Simulation summary

According to r²SCAN on r²SCAN+rVV10 geometries, a surface Hf atom (bonded to 5 O and N, and to N of the adsorbate; 1.2 Å below the adsorbate-free surface's top heavy atom) beside intact adsorbed pyridine on aminated monoclinic HfO2(001) (bridging NH2: 3.8 nm⁻², bridging OH: 3.8 nm⁻²) (surface coverage 0.95 nm⁻²) (remark: the surface is metastable, as it has a lower form) has a Bader charge of Hf (ground state) of 2.60 e and a Bader charge of Hf (with the core hole, counting its charge) of 2.73 e.